[r2SCAN meta-GGA] Sn4Se3S (001) (Pm): specific surface energy = 0.1 J m-2